cubic SrTiO3 [Pm-3m], Au on Ti's site / r2SCAN with HSE06 band edges (remark: spin-orbit coupling matters here, and is left out; less sure for a partly filled d or f shell; the host's gap is unsure) / (-/3-) defect level above the top of the valence band 2.53 eV / (-/3-) defect level below the bottom of the conduction band 0.80 eV
MgZnSe₂ [P4̄m2], Gd substituting for Zn (Gd_{Zn}), ordered alloy / HSE06 + a hydrogenic model with r2SCAN's band mass (remark: the host's gap may be too narrow; this method missed its lab check; 4f levels left out) / (+/0) defect level above the top of the valence band 2.90 eV / (+/0) defect level below the bottom of the conduction band 0.04 eV
rhombohedral BaTiO₃, Rh substituting for Ba (Rh_{Ba}) / r2SCAN with HSE06 band edges (remark: less sure for a partly filled d or f shell; a charge may not be stable; the host's gap is unsure) / (+/0) defect level above the top of the valence band 2.51 eV / (+/0) defect level below the bottom of the conduction band 1.45 eV / (0/-) defect level above the top of the valence band 2.71 eV / (0/-) defect level below the bottom of the conduction band 1.25 eV
bixbyite In₂O₃ [Ia3̄], Au substituting for In (Au_{In}), In site surrounded by 6 O atoms averaging 2.18 Å away, m_tot(q = +2) = 0 μB, m_tot(q = +1) = 1 μB / DD-r2SCAN (remark: one charge is never the lowest (negative U)) / (2+/+) defect level above the top of the valence band 1.79 eV / (2+/+) defect level below the bottom of the conduction band 1.73 eV